First-principles data

| Compound | Space group | observed | Functional | Result |
|---|---|---|---|---|
| MgF2·5H2O | P-1 | - | r²SCAN+D3 | calculated density 1.80 g/cc; signed distance to the hull of all other phases (positive above) 34 meV atom⁻¹ |
| orthorhombic UCoSi | Pnma, No. 62 | - | r2SCAN | calculated density 10.88 g/cc; signed distance to the hull of all other phases (positive above) 52 meV atom⁻¹; energy of cohesion 5.42 eV atom⁻¹; DOS(EF) 0.90 per eV per atom |
| hexagonal Zn2FeInO5 | P63/mmc, No. 194 | - | r²SCAN+U | calculated density 5.92 g/cc; signed distance to the hull of all other phases (positive above) 10 meV atom⁻¹ |
| paratellurite (TeO2) | - | density = 6.018 g/cm³ (paratellurite, X-ray), cohesive energy = 241.8 kcal/mol, or 3.495 eV per atom | r2SCAN | calculated density 5.86 g/cc; energy of cohesion 3.71 eV atom⁻¹ |
| RaBiO2Br | C2/m | - | vdW-DF3-opt2 | calculated density 7.50 g/cc; signed distance to the hull of all other phases (positive above) 36 meV atom⁻¹ |
| 4H-BaMnO3 | P63/mmc | BaMnO3 (β, hexagonal, P63/mmc): density = 6.07 g/cm³ (pycnometry) | r²SCAN+U+rVV10 | calculated density 6.34 g/cc; signed distance to the hull of all other phases (positive above) 8 meV atom⁻¹ |
| rhombohedral Hf3As2Te2 | R-3m, No. 166 | - | r²SCAN+rVV10 | calculated density 9.03 g/cc; signed distance to the hull of all other phases (positive above) 30 meV atom⁻¹; energy of cohesion 5.52 eV atom⁻¹; DOS(EF) 0.30 per eV per atom |
| orthorhombic Ca2PbO4 | Pbam, No. 55 | - | r²SCAN+rVV10 | calculated density 6.10 g/cc; signed distance to the hull of all other phases (positive above) -46 meV atom⁻¹; energy of cohesion 5.11 eV atom⁻¹ |